First-principles data

At the RPBE + transition-state theory with r²SCAN vibrations level, AuAl [No. 11] (Au excess of 0.2 at.%, monoclinic cell setting with β = 92°) (remark: the same calculation in r2SCAN missed its lab check on diffusion in compounds; a lower path may exist) shows an activation energy for net-transport (not tracer) diffusion of Au along the b axis at 300 °C of 0.54 eV, a log10 D_Au (cm²/s) at 100 °C, ∥ b, net transport, not tracer of -14.4, a log10 D_Au (cm²/s) at 300 °C, ∥ b, net transport, not tracer of -11.6 and a log10 D_Au (cm²/s) at 400 °C, ∥ b, net transport, not tracer of -11.0.